CO adsorption complex on clean Pt(111), molecular adsorbate, areal density 0.94 nm⁻² by RPBE (remark: the same calculation in r2SCAN+rVV10 missed its lab check) → adsorption energy (negative if bound) -1.45 eV